Computed values

Q: What does RPBE give for the Ru monomer on Mo(110) with a quarter of the first-layer atoms replaced by Co (remark: the same calculation in r2SCAN+rVV10 missed its lab check on metal adatoms; the added element's arrangement is assumed)?
A: The atomic adsorption energy with respect to the isolated atom (negative means binding) is -5.650 eV.

Task: estimate the HSE06 result for interstitial-type H defect near the boundary of non-crystalline Al$_2$O$_3$ on non-crystalline InGa$_3$Zn$_2$O$_8$ (on the a-InGa$_3$Zn$_2$O$_8$ side, 4.0 Å from interface 1, bonds: 1 O at charge +1, 1 Ga and 1 Zn at charge -1) (remark: one site in one model; includes a wider rearrangement of the stack; this method missed its lab check).
Answer: effective electron correlation energy, U_eff, of the defect in charge state 0 -5.39 eV

Q: What does r2SCAN+rVV10 give for a freestanding (111)-oriented Hf$_{0.5}$Zr$_{0.5}$O$_2$ thin film 5 cation layers thick, cut from the ferroelectric orthorhombic Pca2_1 phase (polar axis along c, alternating Hf and Zr planes, 3 NH$_3$ adsorbed per 45 Å² surface cell on each side) (remark: not checked against measurements)?
A: The vertical distance from cation layer 1 to cation layer 2, counted from the surface with positive bound charge is 2.876 Å, the vertical distance from cation layer 2 to cation layer 3, counted from the surface with positive bound charge is 2.977 Å, the vertical distance from cation layer 3 to cation layer 4, counted from the surface with positive bound charge is 2.964 Å and the vertical distance from cation layer 4 to cation layer 5, counted from the surface with positive bound charge is 2.945 Å.

Task: estimate the PBE0-D3(BJ)//ωB97X-D3(BJ) result for gaseous Mo(PF3)3 (name: tris(trifluorophosphine)molybdenum) (remark: not checked against measurements).
Answer: vertical ionization energy 8.80 eV, adiabatic ionization potential 8.10 eV, vertical electron affinity (VEA) 1.53 eV, adiabatic electron affinity (AEA) 1.73 eV and vertical detachment energy (VDE) of the anion 2.10 eV

Q: What does B3LYP-D4/C-PCM with no outer waters give for the aqueous species RuBr(H$_2$O)$_5$²⁺ (octahedrally coordinated, doublet spin state)?
A: The length of the O–H bond to the most positive H atom is 0.975 Å, the ZPVE is 340.3 kJ mol⁻¹ and the CN of Ru is 6.

Q: What does r2SCAN give for an O atom (bonded to 3 Ga; 3.75 Å from the defect) at interstitial H (charge +1; as a hydroxyl; nearest metals Ga at 2.5 Å, Ga at 2.5 Å, Ga at 2.7 Å, Ga at 2.7 Å and Ga at 2.8 Å) in amorphous In-Ga-Zn-O (In:Ga:Zn = 1:4:1) (remark: not checked against measurements; a learned potential made the glass; without the cell's charged background, about 0.2 eV higher per unit of positive charge; with the core hole its sign may differ)?
A: The initial-state chemical shift of the O 1s binding energy from its mean in the defect-free film is -0.65 eV and the initial-state contribution to the O 1s binding energy shift, referenced to the same atom with no defect present is 0.21 eV.

Task: estimate the transition-state theory on r2SCAN+rVV10 result for (cyclopentadienyl)tris(dimethylamido)hafnium adsorbed on a full inhibitor layer of 3-hexyne (bound by hexyne → C6H9* + ½ H2; 3.2 per nm²), less one molecule per cell, on pristine Ru(0001) (in-plane cell area 1.57 nm²) (remark: not checked against measurements; with estimated vibrations).
Answer: activation energy for molecular desorption from the Arrhenius equation at 250 °C 0.65 eV, log10 of the prefactor of molecular desorption in s⁻¹ at 250 °C 19.1, log10[k$_{des}$,mol (s⁻¹)] at 150 °C 11.3 and log10[k$_{des}$,mol (s⁻¹)] at 250 °C 12.8

Q: What does r2SCAN+rVV10 give for Ba-substituted perovskite SrTiO$_3$ (1 Ba on Sr sites per 4 formula units) ((001) film at -2% biaxial strain, space group Cmm2) (remark: not checked against measurements; for one orientation of the dopants; its symmetry isn't settled)?
A: The effective coordination number of Sr is 11.7, the largest strontium shift from the ideal position is 0.14 Å, the average bond length d$_{av}$ of Ti is 1.927 Å, the shortest Ti bond length is 1.839 Å, the effective coordination number of Ti is 5.6 and the largest titanium shift from the ideal position is 0.18 Å.

Q: What does r2SCAN on r2SCAN+rVV10 geometries give for a C atom (in C2H6AlO3; bonded to 3 H and Al) of the adsorbed product of the step O-AlMe2* + O3 → O-AlMe(CH2-OOOH)* (earlier: AlMe3 monomer binds at O-H and loses Me as CH4) on α-cristobalite SiO2(101) with 4.9 single silanols per nm² (coverage 0.61 per nm²) (remark: the product may have lower forms)?
A: The Bader effective charge of carbon in the ground state is -0.66 e, the Bader charge of C with the core hole (hole charge included) is -1.34 e and the extra electrons in the adsorbate's Bader volumes with the core hole relative to the ground state (overestimate of charge transfer) is 0.09.

Q: What does rev-vdW-DF2 give for the bond-breaking step that turns adsorbed SiH$_3$N(CH$_3$)$_2$ into adsorbed SiH$_2$N(CH$_3$)$_2$ plus hydrogen adatom on Ni/Si-terminated NiSi(111) (remark: this method missed its lab check; the saddle has no imaginary mode on a rigid slab; it probably has a faster way to split; the saddle is mainly another motion than the bond's breaking)?
A: The activation energy from the adsorbed reactant is 0.08 eV and the transition-state energy relative to the gas-phase reactant is -1.13 eV.

Task: estimate the r2SCAN+rVV10 result for the reaction Si-CH3 + HF → Si-F + CH4 of one molecule with one Si-CH3 bond in hydrogenated amorphous silicon-carbon alloy (a-SiC:H) with 42 at.% H (model composition Si$_{40}$C$_{44}$H$_{60}$) (at one 1.88 Å bond picked as typical, with the attacked Si bonded to 4 C, and the leaving C to 3 H and 1 Si at angles of 106°, 108° and 120° to the bond, with the molecule beside it, before it reacts) (remark: the glass is a bond-switching model).
Answer: distance of the departing carbon atom from the attacked silicon atom 1.88 Å, distance between the attacked Si and the F of the molecule 3.59 Å, distance of the transferred hydrogen atom from the molecule's fluorine atom 0.96 Å and r(leaving C···transferred H) 2.97 Å

Task: estimate the RPBE result for 4H hexagonal metallic silver (remark: not checked against measurements).
Answer: product of bulk resistivity and electron mean free path for current along a, with constant mean free path 8.86 ×10⁻¹⁶ Ω m², product of bulk resistivity and electron mean free path for current along c, with constant mean free path 9.26 ×10⁻¹⁶ Ω m² and directionally averaged resistivity–mean free path product, constant-λ approximation 8.99 ×10⁻¹⁶ Ω m²